Simulation summary

Formula & Space group & Case & Theory & Magnetic ions' share of the states at the poorer edge of the gap by DMFT, taken as 0 if there is no gap or a wide band sets it [%] \\
\hline
Sr2CrRuO6 & I4/m & double counting: following, kelvin: 600 & PBEsol+DMFT at 600 K & 33 \\